| Formula | Space group | System | Theory | Calculated excess of its least direct gap over that gap [eV] | Density-of-states mass of the n side's electrons [mₑ] |
|---|---|---|---|---|---|
| tetragonal Cd₂GeSiAs₄ | I-4 | donors: 10, acceptors: 10, bias: 0.3 | HSE06 with spin-orbit coupling | 0.00 | 0.16 |
| rhombohedral InAlAs₂ | R3m | donors: 5, acceptors: 5, bias: 0.3 | HSE06 with spin-orbit coupling | 0.00 | 0.12 |
| rhombohedral InGaTeSe | R3m | donors: 5, acceptors: 5, bias: 0.3 | HSE06 with spin-orbit coupling | 0.00 | 0.19 |
| CdGaAsS | R3m | donors: 5, acceptors: 5, bias: 0.3 | HSE06 with spin-orbit coupling | 0.00 | 0.12 |